Calculated properties

At the DFT-HSE06 level, the carbon-magnesium pair (C_N–Mg_B) in boron nitride [F-43m] (charge +1, spin 1/2, about C1 symmetry, nucleus: B with 4 N at 1.53 to 1.56 Å, 1.53 Å from the atom with the most spin, mean of 2 alike) (remark: probably depends on the cell's size) shows a nuclear quadrupole coupling constant of ¹¹B of -0.30 MHz, a η_EFG of 0.86, a spin density integrated over the atom's Voronoi cell of -0.003 electrons, a Ns↑ − Ns↓ in the atom's PAW sphere of -0.003 electrons and a site-projected net spin of p character (PAW sphere) of -0.005 electrons.